First-principles data

[RPBE] tetragonal Pt2Si (I4/mmm), [100]–[001] shear strain: +1.12%: density of states within about 0.2 eV of the Fermi level = 0.258 states/eV per atom, mean Fermi velocity = 10.38 10⁵ m/s, energy relative to the unstrained cell = 0.361 meV/atom, shear stress = 0.627 GPa